Computed values

With r2SCAN0, we obtain for ordered Sc0.5Al0.5BN2 (Pm, no. 6) (uniaxial strain ε = -3% along [001]) a calculated VBM–CBM gap of 4.36 eV. With DFT-r2SCAN, we obtain for MoS4Zr (Cmmm, no. 65) (P = 1 GPa) a longest Mo bond length in the first coordination shell of 2.441 Å and a ΔV/V of -0.996 %. With DFT (LDA), we obtain for AlAsBrCu (I212121, no. 24) a reciprocal of the direction-averaged inverse hole effective mass of 0.707 m_0. With rVV10, we obtain for ordered PbS0.25Se0.25Te0.5 (R3m, no. 160) ((0001) in-plane biaxial strain of +1%) a reciprocal of the direction-averaged inverse hole effective mass of 0.099 m_0. Calculations on SnTe2 (Fd-3m, no. 227) ((001) in-plane biaxial strain of +3%) with DFT (LDA) yield a ρ_calc of 6.844 g/cc, an average nearest-neighbor distance of 2.945 Å, a shortest Te–X distance (X in the first shell) of 2.945 Å, a longest Te bond length in the first coordination shell of 2.969 Å and a strain component in the direction normal to (001) of -3.605 %. Calculations on Mg2O3Zn (Immm, no. 71) (+4.5% biaxial strain parallel to (001), zero out-of-plane strain) with DFT-PBEsol yield a wavenumber of the lowest-lying optical phonon at the Brillouin zone centre (negative if imaginary) of 134.3 cm^-1, a one-third of the trace of the high-frequency dielectric tensor of 4.003 and a n_∞ (orientational average) of 2.001. With WC, we obtain for Co4NiPd3 (Amm2, no. 38) ((001) in-plane biaxial strain of -2%) a near-Fermi-level density of states (DOS, window half-width ≈ 0.2 eV) of 0.969 states/eV per atom, an electron spin polarization in an energy window around E_F of -70.55 % and a highest spin moment of any atom of 1.812 μ_B. With PET-MAD-S 1.6 (machine-learned potential), we obtain for Ga2BN3 (R3) a wavenumber of the lowest-lying optical phonon at the Brillouin zone centre (negative if imaginary) of 162.0 cm^-1. Calculations on FeHS2 (Cmcm, no. 63) (P = 12 GPa) with DFT-PBEsol (remark: doubtful) yield a cell length a of 3.198 Å, a b of 14.36 Å, a c-axis lattice parameter of 4.258 Å, a ρ_calc of 4.111 g/cc, an average nearest-neighbor distance of 1.860 Å and a shortest H–X distance (X in the first shell) of 1.574 Å. Calculations on ordered Ba0.5Ca0.5TiO3 (P4/mmm, no. 123) ((110) in-plane biaxial strain of -1.6%) with SevenNet-l3i5+D3(BJ) (machine-learned potential) yield a volume of 11.9 Å^3/atom. Calculations on a freestanding sheet of OSn (+1.5% uniaxial strain along the shortest lattice vector) with DFT-r2SCAN yield an electron effective mass m* of 0.99 m_0. Calculations on GeO7Sc2Si (Cm, no. 8) (cell parameters taken from Y2GeSiO7) with DFT-PBEsol yield a calculated VBM–CBM gap of 3.72 eV. Calculations on NiO6Si2Zn (C2/c, no. 15) with DFT-PBE yield a highest spin moment of any atom of 1.622 μ_B. Calculations on La2O6SrZr (P21/c, no. 14) with SevenNet-0+D3(BJ) (machine-learned potential) yield a wavenumber of the lowest-lying optical phonon at the Brillouin zone centre (negative if imaginary) of 70.78 cm^-1. With DFT-PBEsol, we obtain for ordered Sn0.25Ge0.25Si0.5O2 (C2/m, no. 12) a bulk modulus of 251 GPa. With DFT-PBEsol, we obtain for Cd3NiS4 (Amm2, no. 38) (remark: doubtful: it includes the strain energy of another functional's geometry) a ΔH_f of -0.44 eV per atom.